Formula; Case; Theory; Remark; Surface stress along the 5.14 Å cell edge (tensile positive) [N/m]; Surface stress σs perpendicular to the 5.14 Å cell vector (negative if compressive) [N/m]; Magnitude of the shear component of the surface stress along the 5.14 Å axis [N/m]
substrate-free Hf0.5Zr0.5O2 film 6 cation layers thick, cut parallel to the (001) plane of the tetragonal P42/nmc crystal; indexed on a 3.6 × 3.6 × 5.2 Å cell, Hf and Zr in alternate planes, at +1.5% biaxial strain, bare, held to its symmetry; r²SCAN+rVV10; "not checked against measurements; keeps its phase only while its symmetry is held"; 1.24; 1.36; 6.04